First-principles data

An O atom (bonded to 1 In and 3 Zn; 3.25 Å from the defect) (the lower in coupling of 2 such) at an O vacancy holding one H (charge +1; as H on metal; the missing O was bonded to 1 In and 3 Zn; nearest metals Zn at 2.0 Å, Zn at 2.1 Å, In at 2.4 Å, Zn at 2.8 Å and Zn at 3.4 Å) in amorphous In-Zn-O with In:Zn = 1:3 was studied in HSE06 on r²SCAN geometries (remark: such values missed their lab check; a learned potential made the glass), where its quadrupole coupling C_Q of ¹⁷O equals -2.20 MHz. Within LAK on r²SCAN geometries, an O atom (of a hydroxyl; neighbours Zn at 2.00 Å (which has 5 O), In at 2.26 Å (4 O); H at 0.965 Å; 0.97 Å from the defect) at interstitial H (charge -1; as a hydroxyl; nearest metals Ga at 2.4 Å, Zn at 2.4 Å, In at 2.7 Å, Ga at 3.0 Å and Ga at 3.0 Å) in non-crystalline In–Ga–Zn oxide with [In]:[Ga]:[Zn] = 1:3:2 (remark: such values missed their lab check; a learned potential made the glass; metals trap two of the electrons, and in HSE06 such forms are almost never as stable as charge +1) is found to have a quadrupole coupling C_Q of ¹⁷O of -7.36 MHz and a field-gradient asymmetry η of 0.30. An O atom (bonded to 1 Ga and 3 Zn at 1.88 to 2.17 Å) in amorphous Ga-Zn oxide (Ga:Zn = 1:2) (defect-free, quenched sample 3) was studied in HSE06 on r²SCAN geometries (remark: such values missed their lab check; a learned potential made the glass), where its quadrupole coupling C_Q of ¹⁷O equals 5.09 MHz. Within r²SCAN, an O atom (bonded to 1 Ga and 2 Zn; 1.68 Å from the defect) at interstitial H (charge -1; as a hydroxyl; nearest metals Ga at 2.4 Å, Zn at 2.5 Å, Ga at 2.8 Å, In at 2.8 Å and Zn at 3.0 Å) in non-crystalline In–Ga–Zn oxide with [In]:[Ga]:[Zn] = 1:4:1 (remark: such values missed their lab check; a learned potential made the glass; metals trap two of the electrons, and in HSE06 such forms are almost never as stable as charge +1) is found to have a quadrupole coupling C_Q of ¹⁷O of -2.54 MHz and a field-gradient asymmetry η of 0.72. Within LAK on r²SCAN geometries, an O atom (bonded to 2 In and 2 Zn; 2.40 Å from the defect) at interstitial H (charge -1; as a hydroxyl; nearest metals Zn at 2.5 Å, Zn at 2.7 Å, In at 2.7 Å, In at 3.0 Å and In at 3.0 Å) in amorphous In-Zn-O with In:Zn = 2:1 (remark: such values missed their lab check; a learned potential made the glass; the structure isn't a minimum in HSE06; it may ionize in a larger cell; metals trap two of the electrons, and in HSE06 such forms are almost never as stable as charge +1; includes a lasting rearrangement of the glass) is found to have a quadrupole coupling C_Q of ¹⁷O of 2.71 MHz. An O atom (bonded to 1 In and 3 Zn at 1.96 to 2.21 Å) in amorphous phase of InGaZnO4 (3 K/ps quench) (defect-free, melt-quenched sample 6) was studied in HSE06 on r²SCAN geometries (remark: such values missed their lab check; a learned potential made the glass), where its quadrupole coupling C_Q of ¹⁷O equals 3.62 MHz. Within r²SCAN, an O atom (bonded to 1 In and 2 Ga at 1.89 to 2.09 Å) in amorphous In-Ga-O with In:Ga = 1:2 (defect-free, melt-quenched sample 5) (remark: such values missed their lab check; a learned potential made the glass) is found to have a quadrupole coupling C_Q of ¹⁷O of 4.53 MHz and a field-gradient asymmetry η of 0.41. Within LAK on r²SCAN geometries, an O atom (bonded to 2 In and 1 Ga; 3.51 Å from the defect) at an O vacancy (charge +2; the missing O was bonded to 2 In, 1 Ga and 1 Zn; nearest metals In at 2.3 Å, In at 2.3 Å, Ga at 2.3 Å, Zn at 2.4 Å and Ga at 3.6 Å) in non-crystalline In–Ga–Zn oxide with [In]:[Ga]:[Zn] = 3:2:1 (remark: such values missed their lab check; a learned potential made the glass; includes a lasting rearrangement of the glass) is found to have a quadrupole coupling C_Q of ¹⁷O of 4.42 MHz.